Calculated properties

1. LaAgZn2Al (#44): r2SCAN interband ε2 (0.5 eV) 70, interband ε2 (0.75 eV) 45, interband ε2 (1 eV) 36, interband ε2 (1.25 eV) 22, interband ε2 (1.5 eV) 20, interband ε2 (2 eV) 15
2. Pt3Te2 (#15): r2SCAN interband ε2 (0.5 eV) 70, interband ε2 (0.75 eV) 53, interband ε2 (1 eV) 40, interband ε2 (1.25 eV) 36, interband ε2 (1.5 eV) 31, interband ε2 (2 eV) 22
3. UCoGa (#189): r2SCAN interband ε2 (3 eV) 18, interband ε2 (5 eV) 10
4. Sr2FeRhO6 (#148): r2SCAN+U interband ε2 (0.5 eV) 3.0, interband ε2 (0.75 eV) 0.74, interband ε2 (1 eV) 1.1, interband ε2 (1.25 eV) 2.6, interband ε2 (1.5 eV) 5.5, interband ε2 (2 eV) 3.9
5. CaYbAsBr (#160): r2SCAN+rVV10 interband ε2 (3 eV) 4.9, interband ε2 (5 eV) 5.3
6. Mg6NbGa12 (#148): r2SCAN interband ε2 (0.5 eV) 202, interband ε2 (0.75 eV) 123, interband ε2 (1 eV) 85, interband ε2 (1.25 eV) 66, interband ε2 (1.5 eV) 51, interband ε2 (2 eV) 33
7. Y8CP3Se4 (R-3m): r2SCAN interband ε2 (0.5 eV) 10, interband ε2 (0.75 eV) 4.2, interband ε2 (1 eV) 2.8, interband ε2 (1.25 eV) 1.8, interband ε2 (1.5 eV) 2.6, interband ε2 (2 eV) 2.4
8. Ta2Ni3Ir3 (#47): r2SCAN interband ε2 (3 eV) 26, interband ε2 (5 eV) 10
9. Ca2Ag (#12): r2SCAN interband ε2 (0.5 eV) 80, interband ε2 (0.75 eV) 49, interband ε2 (1 eV) 26, interband ε2 (1.25 eV) 13, interband ε2 (1.5 eV) 9.8, interband ε2 (2 eV) 4.6
10. Y4Ni3Ga (#25): r2SCAN interband ε2 (0.5 eV) 68, interband ε2 (0.75 eV) 52, interband ε2 (1 eV) 37, interband ε2 (1.25 eV) 32, interband ε2 (1.5 eV) 24, interband ε2 (2 eV) 17
11. LaCuZn4 (#187): r2SCAN interband ε2 (3 eV) 9.5, interband ε2 (5 eV) 8.0
12. NbCoPt2 (#123): r2SCAN interband ε2 (3 eV) 28, interband ε2 (5 eV) 9.8